Rb4AuI2Cl (space group P2/m) by MACE-MPA-0+D3(BJ) (machine-learned potential) => G_Hill 6.28 GPa, modulus of elasticity (Hill average) 16.41 GPa, isotropic Poisson ratio (VRH) 0.306, longitudinal wave velocity of the polycrystalline aggregate 2.354 km s⁻¹, polycrystalline shear wave velocity 1.243 km s⁻¹, Debye temperature (elastic) 118.8 K